DFT results

* YSc4O (Cmcm): r²SCAN phonon-limited resistivity at 300 K along the best direction in r2SCAN, with any correction for spin-orbit coupling 74.09 μΩ cm
* Mg2Ni2Ga (C2/c), (11-1) facet, ISPIN = 1: r²SCAN work function 3.93 eV
* LaCuO3 (R-3c), (10-14) facet: r2SCAN+U surface energy 1.19 J/m²
* WAlSi (Fdd2): r²SCAN shear modulus 121 GPa, Young's modulus 303 GPa
* Ba8SrB6N12 (Pm-3m): r²SCAN formation energy -1.23 eV per atom
* Tb3GaO6 (Cmc21): r2SCANh formation energy -3.48 eV per atom
* Mg2Al2Se4S (P-3m1): an optimally tuned hybrid (PBE-based) tuned share of exact exchange at short range 40.4 %, spread of the Wannier function that it's tuned on 2.21 Å²
* Bi2Ge3O9 (P63/m): HSE06+D3 formation energy -1.57 eV per atom
* Fe7Ge (Fm-3m): r²SCAN density 7.90 g/cm³, energy above competing phases 79 meV/atom, cohesive energy 4.54 eV/atom, states at Fermi level 0.64 per eV per atom
* BaZrN2 (P4/nmm): r²SCAN volume 18.3 Å³ per atom
* SmAg3Se3 (R-3): HSE (remark: 4f levels left out) calculated band gap 1.59 eV
* La3BiO6 (P21/c), (100) facet: r²SCAN ionization potential 5.09 eV
* zinc orthosilicate-II: r²SCAN net magnetic moment 0.00 μB per atom
* SrGa2O4 (P21/c): r2SCANh static dielectric constant 9.6 [measured: static permittivity 9.2 (ceramic, microwave frequency, sintered at 1275 C)]
* Sr3Sb2Te2S4 (R-3m): HSE06, with r2SCAN's spin-orbit correction calculated band gap in the photodiode 1.05 eV
* La2(CN2)NCl (Cmmm): r²SCAN bulk modulus 78 GPa
* FeSb3(PO4)6 (R3): r2SCAN+U shear modulus 49 GPa, Young's modulus 119 GPa
* monazite-type calcium selenate: Boltzmann equation in r2SCAN share of the lattice thermal conductivity that is tunnelling between modes at 300 K by the Boltzmann equation in r2SCAN 27.80 %, ratio of the best direction's lattice thermal conductivity to the worst's at 300 K by the Boltzmann equation in r2SCAN 1.09, lattice thermal conductivity in its worst direction at 300 K by the Boltzmann equation in r2SCAN 1.59 W/(m K), mean width of the phonons, as a share of their frequency, in r2SCAN at 300 K 3.7 %, mean lattice thermal conductivity in r2SCAN at 300 K 1.65 W/(m K)
* CuAl2Se4 (I-42m): r2SCAN+rVV10 volume 22.9 Å³ per atom
* CdIn4P4Se (R3m): r2SCAN+rVV10 lattice thermal conductivity along a at 300 K by the Boltzmann equation in r2SCAN 14.85 W/(m K), lattice thermal conductivity along b at 300 K by the Boltzmann equation in r2SCAN 14.85 W/(m K), lattice thermal conductivity along c at 300 K by the Boltzmann equation in r2SCAN 7.95 W/(m K), free path beyond which half of the heat is carried at 300 K by the Boltzmann equation in r2SCAN 98.8 nm, mean lattice thermal conductivity with one isotope of each element at 300 K by the Boltzmann equation in r2SCAN 12.70 W/(m K), share of the heat-carrying phonons' scattering that is by four-phonon collisions at 300 K by the Boltzmann equation in r2SCAN 23.6 %
* Ga3SiCN3 (P3m1), ISPIN = 1: HSE06+D3 volume 10.8 Å³ per atom
* CaBe2N2 (I4/mcm), (103) facet: r²SCAN surface energy 1.28 J/m²
* Cs2SiH6 (Fm-3m): DD-r2SCANH with spin-orbit coupling calculated band gap 4.88 eV
* Cd4Te3Se (P-43m): DD-r2SCANH with spin-orbit coupling excess of the least direct gap over the band gap by DD-r2SCANH 0.00 eV
* Rb2PbO3 (Pnma): r²SCAN lattice thermal conductivity along a at 300 K by the Boltzmann equation in r2SCAN 1.65 W/(m K), lattice thermal conductivity along b at 300 K by the Boltzmann equation in r2SCAN 1.00 W/(m K), lattice thermal conductivity along c at 300 K by the Boltzmann equation in r2SCAN 0.82 W/(m K), free path beyond which half of the heat is carried at 300 K by the Boltzmann equation in r2SCAN 4.9 nm, mean lattice thermal conductivity with one isotope of each element at 300 K by the Boltzmann equation in r2SCAN 1.16 W/(m K), share of the heat-carrying phonons' scattering that is by four-phonon collisions at 300 K by the Boltzmann equation in r2SCAN 14.8 %
* CaAg2GeS4 (P-42m): r²SCAN shear modulus 10 GPa, Young's modulus 28 GPa
* ZrSnSe4 (P-3m1): r²SCAN formation energy -1.00 eV per atom
* Tl2MgSnS4 (I-42m): r²SCAN formation energy -0.78 eV per atom
* KNa2GaO3 (Pnma): r2SCANh calculated least direct gap 4.18 eV, calculated band gap with spin-orbit coupling 4.18 eV, density 3.36 g/cm³, energy above competing phases -10 meV/atom
* Sr3AgZn (P21/m): anisotropic Eliashberg theory in r2SCAN superconducting temperature by anisotropic Eliashberg theory in r2SCAN, with any correction for spin-orbit coupling 0.0 K
* ZrCoGe2 (P4/nmm): r2SCAN+rVV10 formation energy -0.53 eV per atom
* TiZn4 (Imma): r²SCAN bulk modulus 107 GPa